rev-vdW-DF2//r2SCAN+rVV10 predicts that the reaction [C4H9Si]H* + Hf(NMe2)4 → [C4H9Si]Hf(NMe2)3* + HNMe2 (Hf(NMe2)4 = tetrakis(dimethylamido)hafnium) at a full inhibitor layer of butylsilane (bound by SiH3(nBu) → SiC4H10* + H2; 6.3 per nm²) on clean Ru(0001) (slab cell with a surface area of 1.57 nm²) (remark: not checked against measurements; from a constrained structure, not a true saddle; the reference layer relaxed to a lower form) has an ETS relative to the separated reactants of 11.00 eV and an Ea from the adsorbed state of 11.58 eV.
transition-state theory on rev-vdW-DF2//r2SCAN+rVV10 predicts that the reaction MoO2Br* + H2 → MoHOBr(OH)* on O-terminated TiN(111) (a complete O layer on the sites of the next N layer, H on a third of the O) carrying the product of O-H* + MoO2Br2 → O-MoO2Br* + HBr (0.93 nm² supercell, gas pressure 10 Pa) (remark: not checked against measurements; a higher saddle may lie on the way; other bonds change too; the reference surface relaxed to a lower form) has an activation energy for reaction out of the adsorbed state from the Arrhenius equation at 250 °C of 1.28 eV, a log10 of the rate constant from the adsorbed state in s⁻¹ at 250 °C of -2.9, a log10 of the backward rate constant (s⁻¹) at 250 °C of 3.9 and a log10 of the site-normalised forward rate (s⁻¹) at 250 °C, reverse step neglected of -9.9.
r2SCAN+rVV10 predicts that the reaction RuO4 → RuO3* + O* at a full inhibitor layer of butyl(dimethylamino)dimethylsilane (bound by SiMe2(nBu)(NMe2) → SiC8H20N* + ½ H2; 1.3 per nm²), less one molecule per cell, on clean Cu(111) (slab cell with a surface area of 1.48 nm²) (remark: not checked against measurements) has an ETS relative to the separated reactants of -3.11 eV, an Ea from the adsorbed state of 0.76 eV, a ΔETS = ETS(with inhibitor) − ETS(without inhibitor), best site on each surface of -0.30 eV and a reaction energy to the adsorbed products, relative to the separated reactants of -3.57 eV.
transition-state theory on optB88-vdW//r2SCAN+rVV10 predicts that the reaction [CH3S]* + HfCl4 → Cl* + [CH3S]HfCl3 at a full inhibitor layer of methanethiol (bound by MeSH + OH* → CH3S* + H2O; 3.3 per nm²), less one molecule per cell, on amorphous HfO2 film surface with an areal OH density of 6.7/nm² (1.19 nm² supercell, gas pressure 10 Pa) (remark: not checked against measurements; from a constrained structure, not a true saddle; in the adsorbed product the ligand only bridges to the surface; one patch of a glass that a learned potential made; the true top may be higher; with estimated vibrations) has a log10 of the backward rate constant (s⁻¹) at 250 °C of 7.0.
transition-state theory on r2SCAN+rVV10 gives the reaction [C6H5N]H* + Mo(NMe2)4 → [C6H5N]Mo(NMe2)3* + HNMe2 (Mo(NMe2)4 = tetrakis(dimethylamido)molybdenum) at a full inhibitor layer of aniline (bound by aniline → C6H6N* + ½ H2; 2.7 per nm²) on clean W(110) (1.48 nm² supercell, gas pressure 10 Pa) (remark: not checked against measurements; with estimated vibrations) a log10 of the site-normalised net rate (s⁻¹) at 150 °C, parallel reactions not considered of -12.2, a log10 of the site-normalised net rate (s⁻¹) at 250 °C, parallel reactions not considered of -11.1 and a log10 of the site-normalised net rate (s⁻¹) at 350 °C, parallel reactions not considered of -10.3.
r2SCAN+rVV10 predicts that the reaction RuCpEt(CO)2 → Ru(C5H5)(CO)2* + Et* (RuCpEt(CO)2 = dicarbonyl(cyclopentadienyl)(ethyl)ruthenium) on clean Co(0001) (slab cell with a surface area of 0.84 nm²) (remark: not checked against measurements; a structure isn't fully relaxed) has an energy of the adsorbed products relative to the separated reactants, with surface annealing of -3.02 eV.
transition-state theory on HSE06-D3(BJ)//r2SCAN+rVV10 gives tricarbonyl(trimethylenemethane)ruthenium adsorbed on a full inhibitor layer of aniline (bound by aniline + OH* → C6H6N* + H2O; 3.6 per nm²) on wurtzite-type CoO(0001) surface with a bridging OH coverage of 5.7 nm⁻² (model of the native oxide of Co) (slab cell with a surface area of 1.40 nm²) (remark: not checked against measurements; with estimated vibrations) an Arrhenius activation energy of molecular desorption at 250 °C of 0.57 eV, a base-10 logarithm of the rate constant for desorption of the intact molecule in s⁻¹ at 150 °C of 10.7, a base-10 logarithm of the rate constant for desorption of the intact molecule in s⁻¹ at 250 °C of 12.1 and a base-10 logarithm of the rate constant for desorption of the intact molecule in s⁻¹ at 350 °C of 12.9.
transition-state theory on r2SCAN+rVV10 predicts that Mo(CO)6 adsorbed on a full inhibitor layer of hexafluoroacetylacetone (enol) (bound by Hhfac → C5HO2F6* + ½ H2; 2.6 per nm²), less one molecule per cell, on bare Mo(110) (1.54 nm² cell, gas at 10 Pa) (remark: not checked against measurements; with estimated vibrations) has a lg θeq for molecular adsorption at 250 °C, with no reactions considered of -5.4.
rev-vdW-DF2//r2SCAN+rVV10 predicts that the reaction O-H* + HfCl4 → O-HfCl3* + HCl at a full inhibitor layer of (dimethylamino)trimethylsilane (bound by SiMe3(NMe2) + H* → SiC3H9* + C2H7N; 2.8 per nm²) on hydroxylated wurtzite ZnO(0001), with 5.6 bridging OH per nm² (1.44 nm² cell) (remark: not checked against measurements; a surface atom is drawn up, over an unknown barrier; from a constrained structure, not a true saddle; other bonds change too; the polar slab has an unscreened field; the top may be a constrained point on the way into the layer) has an ETS relative to the separated reactants of 0.44 eV and a ΔETS = ETS(with inhibitor) − ETS(without inhibitor), best site on each surface of 2.85 eV.
transition-state theory on optB88-vdW//r2SCAN+rVV10 predicts that the reaction O-H* + MoCl5 → O-MoCl4* + HCl on 2×1 reconstruction of Si(100) with one OH and one H coadsorbed on each dimer and OH at the same end of every dimer in a row (1.18 nm² supercell, gas pressure 10 Pa) (remark: r2SCAN+rVV10 missed its lab check on sticking probabilities; a lower, reacted state exists; other bonds change too) has a log10 of the backward rate constant (s⁻¹) at 250 °C of 11.4 and a log10 of the reactive sticking probability at 250 °C of 0.0.
optB88-vdW//r2SCAN+rVV10 predicts that MoF6 adsorbed on clean (110)-oriented NiAl surface (slab cell with a surface area of 0.92 nm²) (remark: not checked against measurements; the adsorbed molecule has a nearly broken bond) has a molecular adsorption energy (negative if bound) of -2.85 eV.
r2SCAN+rVV10 predicts that the reaction MoOCl3* + H2 → MoHOCl2* + HCl on amorphous MoO3 with 4.1 OH per nm² (a model of molybdenum's native oxide), carrying the product of MoOCl4 → MoOCl3* + Cl* (slab cell with a surface area of 1.46 nm²) (remark: one patch of a glass that a learned potential made; the precursor's own reaction is doubtful) has a Mo–H bond length of the newly formed bond in the product of 1.70 Å.